{"compound": "amorphous In-Ga-Zn oxide (In:Ga:Zn = 4:2:3)", "system": "24 Zn atoms, defect-free, quenched sample 1", "method": "DFT-r2SCAN", "remark": "not checked against measurements; a learned potential made the glass", "initial-state Zn 1s XPS shift (std. dev. over atoms) [eV]": 0.30, "most negative Zn 1s core-level binding-energy shift from the average (initial-state approximation) [eV]": -0.52, "maximum initial-state Zn 1s CLS (site BE minus the atoms' mean BE) [eV]": 0.86}
{"compound": "the gas-phase reaction HfH4 + HF → HfH3F + H2", "method": "ωB97M(2)//PBE0-D3(BJ)", "ΔH_298K for the reaction [kJ/mol]": -248.8}